{"compound": "2H-Se2W", "system": "complex of Nb substituting for W and the H interstitial, 2H, exp. lattice, Q = 0, C2v point symmetry", "method": "RPBE", "mean distance from H to 2 W neighbours (for the defect's H) [Å]": 1.897}